Q: What does HSE06 + transition-state theory with r2SCAN prefactors give for an O vacancy in amorphous Ga2O3 (180-atom sample no. 5) (remark: a learned potential made the glass; not checked against measurements)?
A: The log10 of the defect diffusion coefficient in cm²/s for charge state +2 at 100 °C is -27.8, the log10 of the defect diffusion coefficient in cm²/s for charge state +2 at 200 °C is -22.0, the log10 of the defect diffusion coefficient in cm²/s for charge state +2 at 300 °C is -18.2 and the log10 of the defect diffusion coefficient in cm²/s for charge state +2 at 400 °C is -15.5.

Q: What does HSE06 (relaxed in HSE06) + transition-state theory with r2SCAN prefactors give for oxygen vacancy in amorphous Ga–Zn–O (Ga:Zn = 1:5) (S6 (150-atom structural model)) (remark: a learned potential made the glass; not checked against measurements; corrected for the glass's own relaxation)?
A: The log10 of the defect diffusion coefficient in cm²/s for charge state +2 at 100 °C is -18.6, the log10 of the defect diffusion coefficient in cm²/s for charge state +2 at 200 °C is -15.0, the log10 of the defect diffusion coefficient in cm²/s for charge state +2 at 300 °C is -12.6 and the log10 of the defect diffusion coefficient in cm²/s for charge state +2 at 400 °C is -11.0.

Task: estimate the r2SCAN + transition-state theory result for interstitial H in amorphous In-Ga oxide (In:Ga = 1:2) (180-atom sample no. 1) (remark: a learned potential made the glass; the activation energy is too high, to judge by measurements).
Answer: log10 of the defect diffusion coefficient in cm²/s for charge state +1 at 100 °C -20.0, log10 of the defect diffusion coefficient in cm²/s for charge state +1 at 200 °C -16.1, log10 of the defect diffusion coefficient in cm²/s for charge state +1 at 300 °C -13.5 and log10 of the defect diffusion coefficient in cm²/s for charge state +1 at 400 °C -11.7

Q: What does HISS + transition-state theory with r2SCAN prefactors give for an O vacancy in amorphous In-Zn oxide (In:Zn = 1:5) (150-atom sample no. 4) (remark: a learned potential made the glass; not checked against measurements; the highest saddle's energy is only estimated)?
A: The log10 of the defect diffusion coefficient in cm²/s for charge state +2 at 100 °C is -17.9, the log10 of the defect diffusion coefficient in cm²/s for charge state +2 at 200 °C is -14.2, the log10 of the defect diffusion coefficient in cm²/s for charge state +2 at 300 °C is -11.9 and the log10 of the defect diffusion coefficient in cm²/s for charge state +2 at 400 °C is -10.3.

Task: estimate the DD-PBE0 + transition-state theory with r2SCAN prefactors result for oxygen vacancy in amorphous In–Zn–O (In:Zn = 5:1) (S2 (174-atom structural model)) (remark: a learned potential made the glass; not checked against measurements).
Answer: log10 of the defect diffusion coefficient in cm²/s for charge state +2 at 100 °C -15.3, log10 of the defect diffusion coefficient in cm²/s for charge state +2 at 200 °C -12.7, log10 of the defect diffusion coefficient in cm²/s for charge state +2 at 300 °C -11.0 and log10 of the defect diffusion coefficient in cm²/s for charge state +2 at 400 °C -9.8

Task: estimate the HISS + transition-state theory with r2SCAN prefactors result for interstitial H in amorphous In-Ga-Zn-O with an In:Ga:Zn atomic ratio of 2:2:1 (S3 (168-atom structural model)) (remark: a learned potential made the glass; the activation energy is too high, to judge by measurements).
Answer: log D (base 10, D in cm²/s) at 300 °C with E_F pinned at the CBM and trapping in the -1 charge state -13.2 and log D (base 10, D in cm²/s) at 400 °C with E_F pinned at the CBM and trapping in the -1 charge state -11.5

Q: What does HSE06 (relaxed in HSE06) + transition-state theory with r2SCAN prefactors give for interstitial hydrogen in amorphous gallium zinc oxide (Ga:Zn = 1:2) (S7 (156-atom structural model)) (remark: a learned potential made the glass; the activation energy is too high, to judge by measurements)?
A: The log D (base 10, D in cm²/s) at 100 °C with E_F pinned at the CBM and trapping in the -1 charge state is -20.7, the log D (base 10, D in cm²/s) at 200 °C with E_F pinned at the CBM and trapping in the -1 charge state is -16.6, the log D (base 10, D in cm²/s) at 300 °C with E_F pinned at the CBM and trapping in the -1 charge state is -13.9 and the log D (base 10, D in cm²/s) at 400 °C with E_F pinned at the CBM and trapping in the -1 charge state is -12.0.

Q: What does HSE06 (relaxed in HSE06) + transition-state theory with r2SCAN prefactors give for V_O in a-InGaZnO4 (cooling rate 3 K/ps) (S4 (168-atom structural model)) (remark: a learned potential made the glass; not checked against measurements)?
A: The log D (base 10, D in cm²/s) at 300 °C with E_F pinned at the CBM and trapping in the 0 charge state is -19.0.